Simulation summary

Task: estimate the DFT-r2SCAN result for Nb6GaSn [Pm-3].
Answer: mean Nb spin moment together with the spin it induces in its surroundings 0.28 Bohr magnetons

Q: What does r2SCAN+rVV10 give for C6H8MnN2O4S [Cmcm]?
A: The mean Mn spin moment together with the spin it induces in its surroundings is 5 Bohr magnetons.

Q: What does r2SCAN+U give for LiMnFeF6 [P321]?
A: The mean Mn spin moment together with the spin it induces in its surroundings is 5 Bohr magnetons and the mean Fe spin moment together with the spin it induces in its surroundings is 5 Bohr magnetons.

Q: What does r2SCAN+rVV10 give for C8H12MnN10O2 [Cc, monoclinic]?
A: The mean Mn spin moment together with the spin it induces in its surroundings is 5 Bohr magnetons.

Q: What does DFT-r2SCAN give for Ge3 La3 Y2 [P63/mcm, hexagonal]?
A: The mean La spin moment together with the spin it induces in its surroundings is 0.64 Bohr magnetons and the mean Y spin moment together with the spin it induces in its surroundings is 0.27 Bohr magnetons.

Task: estimate the r2SCAN+U result for B2 Fe1 O4 [P-1, triclinic].
Answer: mean Fe spin moment together with the spin it induces in its surroundings 4 Bohr magnetons

Q: What does r2SCAN+rVV10 give for BaZnMnSe3 [Cmcm]?
A: The mean Mn spin moment together with the spin it induces in its surroundings is 5 Bohr magnetons.

Task: estimate the DFT-r2SCAN result for Bi1 Gd1 O4 [C2/c, monoclinic].
Answer: mean Gd spin moment together with the spin it induces in its surroundings 7 Bohr magnetons

Q: What does DFT-r2SCAN give for Au1 Cr1 S2 [R3m, rhombohedral]?
A: The mean Cr spin moment together with the spin it induces in its surroundings is 3 Bohr magnetons.

Task: estimate the DFT-r2SCAN result for Ca1 Ga4 Mn3 O12 [Im-3, cubic].
Answer: mean Mn spin moment together with the spin it induces in its surroundings 3.66 Bohr magnetons

Q: What does DFT-r2SCAN give for I6 Li1 Mn1 Tl2 [P-1, triclinic]?
A: The mean Mn spin moment together with the spin it induces in its surroundings is 4 Bohr magnetons.

Task: estimate the DFT-r2SCAN result for F6 Re1 Tl1 [C2/m, monoclinic].
Answer: mean Re spin moment together with the spin it induces in its surroundings 2 Bohr magnetons

Q: What does DFT-r2SCAN give for Gd1 K1 Na1 O5 Ta1 [P4/nmm, tetragonal]?
A: The mean Gd spin moment together with the spin it induces in its surroundings is 7 Bohr magnetons.

Q: What does r2SCAN+U give for Ca1 Mn1 O4 Si1 [Cmcm, orthorhombic]?
A: The mean Mn spin moment together with the spin it induces in its surroundings is 5 Bohr magnetons.

Task: estimate the r2SCAN+U result for Cd1 Cl2 Eu1 H2 O2 [P3m1, trigonal].
Answer: mean Eu spin moment together with the spin it induces in its surroundings 6.99 Bohr magnetons

Task: estimate the DFT-r2SCAN result for Gd1 Lu1 O8 P2 [I-4m2, tetragonal].
Answer: mean Gd spin moment together with the spin it induces in its surroundings 7 Bohr magnetons

Task: estimate the DFT-r2SCAN result for Ag1 Cl6 Cs1 Ir1 [P312, trigonal].
Answer: mean Ir spin moment together with the spin it induces in its surroundings 0.99 Bohr magnetons

Task: estimate the DFT-r2SCAN result for Co1 Cs1 Li1 Se2 [I-4m2, tetragonal].
Answer: mean Co spin moment together with the spin it induces in its surroundings 2.8 Bohr magnetons

Task: estimate the r2SCAN+U result for Cr1 Mg1 O5 P1 [C2/c, monoclinic].
Answer: mean Cr spin moment together with the spin it induces in its surroundings 3 Bohr magnetons

Task: estimate the DFT-r2SCAN result for Co1 La2 Mg4 Pd1 [Amm2, orthorhombic].
Answer: mean Co spin moment together with the spin it induces in its surroundings 1.29 Bohr magnetons

Q: What does DFT-r2SCAN give for Al2 Ir2 Mg1 Mn1 Ti2 [P-4m2, tetragonal]?
A: The mean Mn spin moment together with the spin it induces in its surroundings is 4.26 Bohr magnetons.

Task: estimate the r2SCAN+U result for Ag1 Cr1 F4 [P21/c, monoclinic].
Answer: mean Cr spin moment together with the spin it induces in its surroundings 3 Bohr magnetons

Q: What does r2SCAN+U give for Ba2 Cu1 H6 O6 [P21/c, monoclinic]?
A: The mean Cu spin moment together with the spin it induces in its surroundings is 1 Bohr magnetons.

Task: estimate the DFT-r2SCAN result for Au2 Ir1 Ti2 [Cmmm, orthorhombic].
Answer: mean Ti spin moment together with the spin it induces in its surroundings 0.63 Bohr magnetons

Q: What does DFT-r2SCAN give for Cu1 Ni2 Se4 [Fd-3m, cubic]?
A: The mean Ni spin moment together with the spin it induces in its surroundings is 0.58 Bohr magnetons.

Q: What does r2SCAN+U give for KSr2Cr2F11 [I4/mmm]?
A: The mean Cr spin moment together with the spin it induces in its surroundings is 3 Bohr magnetons.

Task: estimate the r2SCAN+U result for CaFeSnF6 [P42nm].
Answer: mean Fe spin moment together with the spin it induces in its surroundings 4 Bohr magnetons

Task: estimate the DFT-r2SCAN result for Ca1 F12 Rb2 Zn3 [R-3m, rhombohedral].
Answer: mean Zn spin moment together with the spin it induces in its surroundings 0.51 Bohr magnetons

Task: estimate the r2SCAN+U result for Ni1 O6 Sr3 Tl1 [C2/c, monoclinic].
Answer: mean Ni spin moment together with the spin it induces in its surroundings 1 Bohr magnetons

Task: estimate the r2SCAN+U result for Cr1 O3 Sc1 [P213, cubic].
Answer: mean Cr spin moment together with the spin it induces in its surroundings 3 Bohr magnetons

Q: What does DFT-r2SCAN give for Ir1 O4 Y1 [P21/c, monoclinic]?
A: The mean Ir spin moment together with the spin it induces in its surroundings is 1.7 Bohr magnetons.

Task: estimate the DFT-r2SCAN result for Mn1 Ra1 S2 [Cmcm, orthorhombic].
Answer: mean Mn spin moment together with the spin it induces in its surroundings 4.78 Bohr magnetons